{"formula": "a-InGaZnO (In:Ga:Zn = 3:1:1)", "case": "O atom (bonded to 1 In, 1 Ga and 1 Zn; 2.82 Å from the defect) at an O vacancy with one H 3.4 Å away (charge -1; as H on metal; the missing O was bonded to 2 In, 1 Ga and 1 Zn; the metals nearest to the vacant site are In at 1.9 Å, In at 1.9 Å, In at 2.5 Å, Zn at 2.5 Å and Ga at 3.3 Å)", "xc": "r2SCAN", "remark": "such values missed their lab check; a learned potential made the glass; metals trap two of the electrons, and in HSE06 such forms are almost never as stable as charge +1", "¹⁷O QCC (C_Q) [MHz]": 4.06, "EFG asymmetry parameter η": 0.32}
{"formula": "gas-phase dissociation Ru(CO)(PMe3) → Ru(CO) + PMe3", "xc": "CCSD(T)//ωB97X-D3(BJ)", "remark": "not checked against measurements; some of this molecule's thresholds have a large triples correction; a ground state's spin is unsure", "dissociation energy at 0 K [eV]": 2.06}
{"formula": "[ReO3(C3H3O4)(H2O)2] dissolved in water", "case": "distorted octahedral, singlet, ligand bound by 1 carboxyl O, protonated at carboxyl O; ligand, in any protonation state: malonate", "xc": "B3LYP-D4/C-PCM with no outer waters", "O–H bond length of the H with the most positive partial charge [Å]": 0.978, "zero-point energy [kJ mol⁻¹]": 336.4, "Re coordination number": 6}
{"formula": "HfO2", "sg": "Pca21", "case": "C on O's site next to C on O's site, charge -1, spin 1/2, on the O site with 4 Hf at a mean 2.18 Å and the O site with 4 Hf at a mean 2.18 Å, about C1 symmetry, nucleus: Hf with 6 O at 2.05 to 2.42 Å and 1 C at 2.52 Å, 2.52 Å from the atom with the most spin", "xc": "PBEsol on HSE06 geometries", "remark": "hardly checked against measurements for such a metal; the electron may be partly the host's own; the orbital term is left out, and may be large; the isotropic part lacks core polarization", "¹⁷⁷Hf Fermi contact hyperfine interaction [MHz]": 44.2, "¹⁷⁷Hf dipolar HFC A_dip (A∥ = A_iso + 2A_dip) [MHz]": 5.90}
{"formula": "Ni(CH2CHCH2)Cp adsorbed on Ni-terminated δ-Ni2Si(100) (axes b < a < c) precovered with 1.9 CH2CHCH2 per nm²", "case": "1.05 nm² cell", "xc": "optB88-vdW//rev-vdW-DF2", "remark": "the same calculation in rev-vdW-DF2 missed its lab check on clean surfaces; it binds differently on the clean surface", "change in E_ads with respect to the pristine surface (positive = less strongly bound) [eV]": 1.14}
{"formula": "ordered Hf0.5Zr0.5O2", "sg": "Pc", "case": "substitutional Ta impurity at the Hf site, polar orthorhombic phase, Hf and Zr in alternate (001) planes, charge -2, spin 1/2, about C1 symmetry, nucleus: Zr with 7 O at 2.04 to 2.25 Å, 3.4 Å from the atom with the most spin", "xc": "PBEsol on HSE06 geometries", "remark": "hardly checked against measurements for such a metal; this charge is never the stable one; the isotropic part lacks core polarization", "⁹¹Zr anisotropic hyperfine coupling constant b (A∥ = a + 2b) [MHz]": 0.96}
{"formula": "atomic helium (one atom) on free-standing pristine ML 1H-MoSe2", "case": "at the transition state for passing through", "xc": "r2SCAN+rVV10", "total magnetic moment [μB]": 0.00, "size of the largest atomic magnetic moment antiparallel to the main moment, integrated over its PAW sphere [μB]": 0.55, "magnitude of the largest atomic moment in its PAW sphere [μB]": 0.55}
{"formula": "initially bare InP(110), after adsorbing 5.4 Br per nm²", "case": "1.47 nm² cell", "xc": "r2SCAN+rVV10", "remark": "a rebuilt layer, which a real surface needn't reach; from a provisional projection", "ICOHP before modification, averaged over the intact back bonds between P and lifted surface In bound to 2 added Br [eV]": -5.07, "ICOHP_avg of retained In–P back bonds following the modification step (lifted surface In coordinated by 2 introduced Br) [eV]": -3.33}
{"formula": "adsorbate-free (0001) surface of the α polymorph of Al2O3", "case": "band of the antisymmetric Si-C stretch of CH3 bonded to Si (mixed with the rock of CH3 bonded to Si; one mode per cell) at the reacting site after the step SiMe3Cl → SiMe3* + Cl*, 1.4 nm² cell", "xc": "r2SCAN+rVV10", "remark": "other bonds also changed, which the equation doesn't show; the product may have lower forms", "mean bond length ⟨r⟩ of the stretching bonds [Å]": 1.851, "Cartesian IFC between the bonded atoms in the bond direction [eV/Å²]": 15.6, "portion of the band attributable to the stated motion [%]": 48}
{"formula": "gaseous AlMe2Cl", "case": "name: chlorodimethylaluminium (DMAC)", "xc": "binary-encounter-Bethe (BEB) theory on G0W0 levels//ωB97X-D3(BJ)", "remark": "not checked against measurements", "ionization rate constant Kiz for Maxwellian electrons at Te = 2 eV [m³/s]": 2.5e-16, "ionization rate constant Kiz for Maxwellian electrons at Te = 3 eV [m³/s]": 2.4e-15, "ionization rate constant Kiz for Maxwellian electrons at Te = 5 eV [m³/s]": 1.7e-14, "ionization rate constant Kiz for Maxwellian electrons at Te = 10 eV [m³/s]": 9.3e-14}
{"formula": "polar orthorhombic (Pca21) Hf0.5Zr0.5O2 with Eu on 12.5% of the cation sites and compensating vacancies on 3.12% of the O sites", "case": "stress-free, one quasi-random Hf14Zr14Eu4O62 cell, uniform polarization reversal with oxygen crossing the cation planes, through Pbcm", "xc": "r2SCAN+rVV10", "remark": "4f levels left out", "volume per cation site at the transition state [Å^3]": 33.94, "calculated Eg (at the transition state) [eV]": 3.69}
{"formula": "In-O bond breaking in In(OH)2(H2O)-OSn(OH)3 by aqueous HCl, as a cluster model of an oxide of In, Ga, Zn or Sn (IGZO, ITO and the like)", "case": "3 further explicit waters, etchant at 1 mol/L, its parts already together, a path on which the metal first binds the new group", "xc": "r2SCAN-D4/SMD//B3LYP-D4", "remark": "this method missed its lab check; the change with temperature is unreliable; the metal has fewer neighbors than in many solids, so may react far more easily than its film; the metal may hold too few waters; ωB97M-V's barriers on metals are below measured ones; forms with a further bridge, which can be much lower, were left out", "log₁₀(k_TST/s⁻¹) per bond (80 °C, [preassociated etchant] = 1 M)": 6.1}
{"formula": "Ru(0001)-(1×1)-H with H in all fcc hollows", "case": "In atom (in a molecule with no bond to the surface; bonded to 3 C) of intact adsorbed InMe3, coverage 0.99 per nm²", "xc": "RPBE ΔSCF on r2SCAN+rVV10 geometries", "remark": "its lab check passed, but had no case like this; its calibration, in a metal, may not carry over; a charge-transfer final state, so the main line may lie higher", "In 3d5/2 core-level binding energy relative to EF (calibrated against one experimental peak) [eV]": 443.47}
{"formula": "porous methylated silica glass (SiCOH) containing two CH3 groups per three Si (modeled by Si27C18O45H54)", "case": "one NO molecule, at one cell's bottleneck, centred 3.03 Å from the nearest atom of the undisturbed glass, closest contact O to H 2.99 Å, at the transition state", "xc": "r2SCAN+rVV10", "remark": "the glass is a bond-switching model; the search can miss sites where the gas takes an electron or reacts; a lower path may be missing; the top is approximate, as no saddle converged", "net molecular charge (Bader) [e]": 0.00, "fraction of the free-molecule spin retained on the molecule": 0.99, "molecular bond distance d_mol [Å]": 1.165, "largest shift in position of a host atom [Å]": 0.11, "deformation energy of the glass [eV]": 0.00}
{"formula": "amorphous In-Ga-Zn oxide (In:Ga:Zn = 2:1:2)", "case": "In atom (bonded to 5 O at 2.09 to 2.23 Å), defect-free, quenched sample 6", "xc": "r2SCAN with semicore states", "remark": "such values missed their lab check, which had only other elements; a learned potential made the glass", "QCC C_Q for In-115 [MHz]": 99}
{"formula": "a (001) superlattice of rock-salt MgO and ZnO", "case": "3 and 1 cation planes in turn, stress-free, space group P4/mmm", "xc": "PBEsol", "remark": "not checked against measurements", "lowest zone-center optical phonon frequency of the 16-atom cell without LO-TO splitting [1/cm]": 144, "frequency of the highest zone-center optical mode (16 atoms per cell, no LO/TO splitting) [1/cm]": 600}
{"formula": "parallel-stacked bilayer WSi2N4 (AbBcBbA BcCaCcB)", "case": "at +4% biaxial strain, sites lettered from the bottom, anions in capitals", "xc": "r2SCAN+rVV10", "remark": "not checked against measurements", "perpendicular distance between facing atomic planes of neighbouring layers [Å]": 2.973, "electrostatic potential of the top vacuum region relative to the bottom one [mV]": 205.0, "frequency of the shearing vibration between rigid layers [1/cm]": 17.7, "rigid-layer compressional mode frequency [1/cm]": 28.9, "average electrostatic potential at the top-layer atoms relative to the bottom-layer atoms [mV]": 200.3, "bottom-to-top interlayer electron transfer Δn [×10¹² cm⁻²]": -4.28}
{"formula": "amorphous In-Ga-O with In:Ga = 1:1", "case": "In atom (bonded to 6 O at 2.10 to 2.25 Å), defect-free, quenched sample 7", "xc": "LAK on r2SCAN geometries", "remark": "such values missed their lab check, which had only other elements; a learned potential made the glass", "QCC C_Q for In-115 [MHz]": 60}
{"formula": "the aqueous conversion of [Ba(NH3)(H2O)8]²⁺ (capped square antiprismatic, singlet) to [Ba(NH3)(H2O)7]²⁺ (dodecahedral, singlet)", "case": "balanced by liquid water", "xc": "r2SCAN-D4/SMD//B3LYP-D4 with no outer waters", "remark": "not checked against measurements", "ΔG° at 25 °C [kJ mol⁻¹]": -4.0}
{"formula": "gaseous GeH3(SiH3)", "case": "name: (silyl)germane", "xc": "binary-encounter-Bethe (BEB) theory on G0W0 levels//ωB97X-D3(BJ)", "remark": "not checked against measurements", "electron-impact TICS at 100 eV [Å²]": 8.77, "electron-impact TICS at 200 eV [Å²]": 6.37, "electron-impact TICS at 500 eV [Å²]": 3.49, "electron-impact TICS at 1000 eV [Å²]": 2.05}
{"formula": "SiO2(101) (α-cristobalite, 4.9 single silanols/nm²)", "case": "band of the O-H stretch of weakly hydrogen-bonded OH bonded to Si (the higher in wavenumber of 2 such; one mode per cell) at the reacting site before the step O-HfBr3* + NH3 → O-HfBr2(NH2)* + HBr (earlier: HfBr4 binds at O-H and loses Br as HBr), 1.6 nm² cell", "xc": "rev-vdW-DF2", "remark": "not checked against measurements", "surface-normal component of the infrared intensity per cell [km/mol]": 1.9}
{"formula": "cubic GaAs", "sg": "F-43m", "case": "Ge substituting for As at the Ga core of a 90° Shockley partial, Burgers vector 1/6⟨112⟩, line along ⟨110⟩, glide plane (111), core structure: glide set, with the double-period reconstruction, one defect per 16.0 Å of line", "xc": "HSE06 on r2SCAN geometries", "remark": "not checked against measurements", "ground-state charge of the core-segregated defect with EF at the middle of the band gap [e]": 1, "equilibrium charge state q in the bulk for EF = E_VBM + Eg/2 [e]": -1}
{"formula": "amorphous In-Zn-O with In:Zn = 5:1", "case": "O atom (neighbours In at 1.99 Å (which has 4 O), In at 2.15 Å (5 O), In at 2.21 Å (5 O); 1.94 Å from the defect) at an O vacancy (charge +2; the missing O was bonded to 3 In; nearest metals In at 1.9 Å, In at 2.0 Å, In at 2.2 Å, In at 3.7 Å and In at 3.9 Å)", "xc": "r2SCAN", "remark": "not checked against measurements; a learned potential made the glass; without the cell's charged background, about 0.2 eV higher per unit of positive charge; with the core hole its sign may differ", "O 1s XPS binding energy shift (initial-state approximation) referenced to the mean of all O sites in the defect-free film [eV]": 0.43, "O 1s BE shift (initial state only, same atom, defective minus pristine) [eV]": 0.74}
{"formula": "ScF3(100) (5-fold-coordinated site)", "case": "ligand transfer F* + AlCl(CH3)2 → CH3* + AlFCl(CH3), which hands CH3 to a top Sc atom (originally bonded to 5 F; already with 1 CH3 in place of as many F), 1.62 nm² cell", "xc": "r2SCAN+rVV10", "remark": "this method missed its lab check on barriers; a higher saddle may lie on the way; a lower path may exist; other bonds change too", "intrinsic activation energy (relative to the adsorbed reactant) [eV]": 2.12, "TS energy relative to separated reactants [eV]": -0.26, "reverse barrier from the adsorbed products [eV]": 0.23}